Formula, Symmetry, Case, Functional, Remark, Isotropic part of the ²⁹Si hyperfine tensor [MHz], A_dip(²⁹Si) (A∥ = A_iso + 2A_dip) [MHz]
diamond cubic Si, Fd-3m, "Zn on Si's site next to interstitial Cr, charge 0, spin 2, about Cs symmetry, nucleus: Si with 4 Si at 2.33 to 2.41 Å and 1 Cr at 2.55 Å, 2.55 Å from the atom with the most spin", HSE06, the isotropic part lacks core polarization, 9.75, 0.70
4H-SiC, P6_3mc, "silicon-site vanadium paired with carbon on the silicon site, 4H polytype, charge 0, spin 1/2, on the quasi-cubic site of Si and the quasi-cubic site of Si, about C1 symmetry, nucleus: Si with 4 C at 1.87 to 1.89 Å, 3.15 Å from the atom with the most spin", PBEsol on HSE06 geometries, the isotropic part lacks core polarization, -33.5, -2.18
zinc blende Si0.5Ge0.5, -, "V_Si-Sn_Ge complex, an ordered alloy, charge -1, spin 1/2, about Cs symmetry, nucleus: Si with 4 Ge at 2.39 to 2.40 Å, 7.14 Å from the atom with the most spin, mean of 2 alike", HSE06, sensitive to the k-mesh; the isotropic part lacks core polarization, -4.94, -1.75
β-Si3N4, -, "O_N-Hf_Si complex, charge 0, spin 1/2, on the N site with 3 Si at a mean 1.73 Å, about Cs symmetry, nucleus: Si with 4 N at 1.66 to 1.76 Å, 3.05 Å from the atom with the most spin, mean of 2 alike", PBEsol on HSE06 geometries, this charge is never the stable one; the isotropic part lacks core polarization, -58.7, -2.80